4H-SiC in P63mc, Al on Si's site next to O on C's site, 4H polytype, charge 0, spin 1/2, on the hexagonal site of C and the quasi-cubic site of Si, about C1 symmetry, nucleus: C with 4 Si at 1.85 to 1.88 Å, 1.85 Å from the atom with the most spin
functional: PBEsol on HSE06 geometries
isotropic ¹³C hyperfine coupling a: -0.20 MHz
axial ¹³C hyperfine coupling b (A∥ = a + 2b): 3.54 MHz
net spin on the atom (in its Voronoi cell): 0.042 electrons